Q: What does DFT-LDA give for InGa₃Al₈As₁₂ (space group Cm) (remark: doubtful: it includes the strain energy of another functional's geometry)?
A: The formation energy referenced to the Imm2 phases of InAl₂As₃ and GaAl₂As₃ is 1.942 meV atom⁻¹.

Task: estimate the PET-OMAD-S (machine-learned potential) result for InGaAl₄As₆ (space group Cm).
Answer: formation energy referenced to the Imm2 phases of InAl₂As₃ and GaAl₂As₃ 2.774 meV atom⁻¹